Simulation summary

dimerized Si(100) (2×1) with a monolayer of Cl, one on each dimer atom, N atom (bonded to 2 C, and to Si of the surface) of intact adsorbed imidazole, coverage 0.85 per nm² / PBEsol ΔSCF on r2SCAN+rVV10 geometries (remark: a bond of the surface opens) / N 1s XPS binding energy referred to the vacuum level of the surface before adsorption and calibrated to a single measured peak: 406.25 eV
amorphous In-Zn-O with In:Zn = 1:3, Zn atom (bonded to 3 O; to 4 O without the defect; 1.50 Å from the defect) at an O vacancy (charge 0; the missing O was bonded to 2 In and 2 Zn; nearest metals Zn at 1.5 Å, In at 1.9 Å, In at 2.4 Å, Zn at 2.6 Å and Zn at 3.0 Å) / r²SCAN (remark: such values missed their lab check; a learned potential made the glass; it may ionize in a larger cell; includes a lasting rearrangement of the glass) / ⁶⁷Zn quadrupole coupling constant (C_Q): -11.2 MHz / η_Q: 0.45
As–Pb pair (neutral atoms, isolated), lowest electronic state found, head-on collision, by centre-of-mass energy / scalar-relativistic ωB97M-V (remark: not checked against measurements) / classical turning point at 300 eV: 0.944 angstrom / classical turning point at 1000 eV: 0.700 angstrom / classical turning point at 3000 eV: 0.512 angstrom
pristine Rh(111), O atom (bonded to C and Si, and to Rh of the surface; one of 3 alike) of intact adsorbed Si(OEt)4, coverage 1.01 per nm² / RPBE ΔSCF on r2SCAN+rVV10 geometries (remark: not checked against measurements; the hole is probably overscreened in this small cell) / core-level O 1s binding-energy shift (relative to O bonded to C and Si in gaseous Si(OEt)4, after adding the adsorbate-free surface's work function): 0.27 eV
Pca2_1 ZrO2:(Gd,Ti) with 6.25% Gd and 3.12% Ti on the cation sublattice and 1.56% charge-compensating V_O on the O sublattice, stress-free, one quasi-random Zr29Gd2TiO63 cell / r2SCAN+rVV10 / effective CN of O: 3.3 / mean bond length at O sites: 2.143 angstrom
Hf interstitial in a-Ta4N5, relaxed from the largest voids, mean over sites / RPBE on r2SCAN geometries (remark: the same calculation in r2SCAN missed its lab check; a learned potential made the glass; the glass settled further at some sites; some hops don't start from their lowest state; some hops end in hardly any well; single hops understate the barrier to diffusion) / energy barrier of the most facile single hop: 1.70 eV / transition-state solution energy for the easiest hop, relative to bulk hafnium: 0.74 eV
bare W(110) surface, reaction SiH3(NSi2H6) → SiH2(NSi2H6)* + H* at a full inhibitor layer of (dimethylamino)trimethylsilane (bound by SiMe3(NMe2) → SiC5H14N* + ½ H2; 2.0 per nm²), 1.48 nm² cell, gas at 10 Pa / transition-state theory on rev-vdW-DF2//r2SCAN+rVV10 (remark: not checked against measurements; the inhibitors move aside, over an unknown barrier; with estimated vibrations) / log10 of the reverse rate constant in s⁻¹ at 250 °C: 10.1 / log10 of the reaction probability at 250 °C: 0.0
monoclinic ScAl7N8 (space group Cm), Be substitutional on Sc (BeSc), an ordered alloy / DD-RSH-CAM (remark: a lower state may be missing; the carriers may be the host's own; a charge may not be stable; this method missed its lab check) / (1+/0) charge transition level above the VBM: 0.26 eV / donor ionization energy (1+/0): 5.76 eV
amorphous SiO2 with 4.1 OH per nm², etch step (*O)2SiF2 + FNO(g) → (*O)SiF3 + *ONO (FNO breaking the Si-O back bond; once the site has reacted with 1 HF), at the Si that starts bonded to F at 1.57, F at 1.58, O at 1.60 and O at 1.61 Å, whose 1.61 Å bond breaks, 1.45 nm² cell / transition-state theory on RPBE//r2SCAN+rVV10 (remark: r2SCAN+rVV10 missed its lab check on barriers; a lower path may exist; one patch of a glass that a learned potential made; one site of one small amorphous model; the surface is metastable, as it has a lower form) / log10 of the rate of passage through the TS in s⁻¹ per free site from the gas-phase reactant at 1 Torr and 25 °C: -10.9 / log10 of the rate of passage through the TS in s⁻¹ per free site from the gas-phase reactant at 1 Torr and 250 °C: -5.7 / log10 of the rate of passage through the TS in s⁻¹ per free site from the gas-phase reactant at 1 Torr and 600 °C: -2.7 / log10 of the rate constant in s⁻¹ for reaction from the adsorbed state at 25 °C: -2.1
β-Si3N4(0001) with 6.0 NH2 and 6.0 NH per nm², band of the Si-N stretch of NH2 bonded to Si (mixed with the motion of the slab's own bonds; 3 modes per cell) at the reacting site after the step N-H* + MoF6 → N-MoF5* + HF, 1.5 nm² cell / rev-vdW-DF2 (remark: not checked against measurements; the product may have lower forms) / absolute IR intensity A per cell (E-field perpendicular to the surface): 36 km/mol
h-BN (space group P63/mmc), vacancy of B, at the measured lattice, charge -1, spin 1, about D3h symmetry, nucleus: N with 3 B at 1.44 to 1.47 Å, 2.45 Å from the atom with the most spin, mean of 6 alike / DD-PBE0 on HSE06 geometries / ¹⁴N isotropic hyperfine coupling constant: 5.14 MHz / ¹⁴N anisotropic hyperfine constant b (A∥ = a + 2b): 0.87 MHz / quadrupolar coupling constant C_Q for nitrogen-14: -0.16 MHz / Voronoi atomic spin population ρ: 0.026 electrons
polar orthorhombic (Pca21) Hf0.5Zr0.5O2 with Gd on 6.25% of the cation sites and compensating vacancies on 1.56% of the O sites, clamped to the polar phase's (111) plane at +2% biaxial strain, in its own lowest orientation, one quasi-random Hf15Zr15Gd2O63 cell / HSE06 on r2SCAN+rVV10 geometries (remark: not checked against measurements; 4f levels left out) / calculated E_g (counting any defect levels): 4.92 eV
free-standing (001) slab of polar orthorhombic (Pca21) ZrO2 with 6 cation layers, polar axis c, with 1 × (F⁻ added on the positive face and H⁺ added on the negative face) per 27 Å² cell / PBEsol on r2SCAN+rVV10 geometries (remark: not checked against measurements) / surface energy (mean of both faces, relative to the crystal and free HF at 0 K): 1.08 J m-2 / total energy referenced to the bulk monoclinic (P21/c) crystal and isolated HF molecules at T = 0 K: 351.3 meV per cation / energy of the uncleaved crystal above the bulk monoclinic phase (space group P21/c): 52.3 meV per cation
O vacancy in amorphous In–Ga–O with a cation ratio In:Ga of 3:1, mean over O sites bonded to 2 In + 2 Ga / r²SCAN (remark: a learned potential made the glass; not checked against measurements) / ΔE_site relative to the average oxygen site (charge +2): 0.04 eV
Ge–H bond cleavage in Ge(OH)3-H by H2O in aqueous solution, 3 further explicit waters, in pure water, associative path / ωB97M-V/SMD//B3LYP-D4 (remark: this method missed its lab check) / G(reactant complex) − G(separated reactants) at 25 °C: 13.9 kJ/mol / Gibbs free energy of the intermediate (adduct) relative to the separated reactants at 25 °C: 81.2 kJ/mol / Gibbs free energy ΔG at 25 °C of the second transition state, in which the Ge–H bond breaks and hydrogen is transferred, referenced to infinitely separated reactants: 145.4 kJ/mol / Gibbs free energy change from the separated reactants to the product complex at 25 °C: 2.7 kJ/mol
gaseous ReOBr, name: bromooxorhenium / PBE0-D3(BJ)//ωB97X-D3(BJ) (remark: not checked against measurements) / vertical ionization energy: 8.75 eV / first adiabatic ionization energy: 8.71 eV / vertical electron affinity: 1.74 eV / adiabatic electron affinity (EA_a): 2.01 eV / first VDE of the corresponding monoanion: 2.20 eV
CH2CHI adsorbed on the Pt (111) facet / r2SCAN+rVV10//rev-vdW-DF2 (remark: the same calculation in rev-vdW-DF2 missed its lab check) / energy of adsorption (negative = exothermic): -2.64 eV / formation energy referenced to gas-phase CH4, HI and H2: 0.56 eV
single Ag adatom on a 3% biaxially stretched Ag(111) surface / transition-state theory on r2SCAN+rVV10 (remark: not checked against measurements; only a scale, as the barrier is under 3 kT) / adatom hop rate per path along the easy diffusion direction at 25 °C: 1e+11 s⁻¹ / adatom hop rate per path along the easy diffusion direction at 100 °C: 1.8e+11 s⁻¹ / adatom hop rate per path along the easy diffusion direction at 250 °C: 3.2e+11 s⁻¹ / adatom hop rate per path along the easy diffusion direction at 400 °C: 4.4e+11 s⁻¹
orthorhombic TaNiTe2 (space group Pmna), r2SCAN structure, axes c < b < a / r2SCAN + SOC + Boltzmann transport with a constant mean free path (remark: the same calculation in r2SCAN missed its lab check; without dispersion, so weakly bound layers or chains may lie too far apart; so anisotropic that a polycrystal's value can lie far from the mean) / ordinary low-field Hall coefficient R_H for B ∥ a at 295 K (negative for electrons): -8.33 ×10⁻¹⁰ m³/C / weak-field ordinary Hall coefficient at 295 K with the magnetic field along the b axis: 5.81 ×10⁻¹⁰ m³/C / ordinary weak-field Hall coefficient at 295 K with the field along the c axis (negative for electron-like carriers): -5.58 ×10⁻¹⁰ m³/C / direction-averaged ordinary low-field Hall coefficient R_H at 295 K (negative for electrons): -2.70 ×10⁻¹⁰ m³/C
amorphous Ga-Zn-O with Ga:Zn = 5:1, O atom (neighbours Ga at 1.80 Å (which has 4 O), Ga at 1.83 Å (3 O); 2.72 Å from the defect) at an O vacancy holding one H (charge 0; as H on metal; the missing O was bonded to 3 Ga; nearest metals Ga at 1.7 Å, Ga at 1.9 Å, Ga at 2.1 Å, Ga at 3.4 Å and Ga at 3.5 Å) / LAK on r2SCAN geometries (remark: a learned potential made the glass; it may ionize in a larger cell; this form is never the stable one in HSE06) / site-projected s spin magnetisation (PAW sphere): 0.014 electrons / l = 1 projected spin population in the atom's PAW augmentation sphere: 0.076 electrons
an O vacancy in amorphous Ga-Zn oxide (Ga:Zn = 1:1), mean over sites / DD-PBE0 + transition-state theory with r2SCAN prefactors (remark: a learned potential made the glass; not checked against measurements) / common logarithm of the vacancy jump frequency in s⁻¹ over the lowest barrier, charge state +2, at 100 °C: 2.3 / common logarithm of the vacancy jump frequency in s⁻¹ over the lowest barrier, charge state +2, at 250 °C: 5.3 / common logarithm of the vacancy jump frequency in s⁻¹ over the lowest barrier, charge state +2, at 400 °C: 7.0
amorphous Ga2O3 containing an H_i defect, mean over 9 sites with 1 Ga around the site / HSE06 (remark: a learned potential made the glass; not checked against measurements) / lowest E_b, metal-bound H → OH, single hop, charge -1: 1.24 eV
SiI3CH3* dissociation to SiI2CH3* + I* over Si-terminated TiSi(210) (lattice constants b < c < a) / harmonic transition-state theory on rev-vdW-DF2 (remark: this method missed its lab check on barriers; the saddle is mainly another motion than the bond's breaking) / log10 of the reverse reaction rate per site in s⁻¹ at unit coverages and 300 °C: 4.2 / log10 of the reaction probability per gas-surface collision at 300 °C: 0.0
a-Ta2O5 (4.7 OH/nm²), reaction C4H12NOSi* + H2 → C4H13NOSi + H* at a full inhibitor layer of bis(dimethylamino)dimethylsilane (bound by SiMe2(NMe2)2 + H* → SiC4H12N* + C2H7N; 3.1 per nm²), 1.27 nm² cell / optB88-vdW//r2SCAN+rVV10 (remark: r2SCAN+rVV10 missed its lab check on layers' densities and losses; an unconfirmed saddle; one patch of a glass that a learned potential made; the slab has a lower form) / activation energy from the adsorbed state: 1.72 eV / apparent barrier (transition state vs. separated reactants): 1.67 eV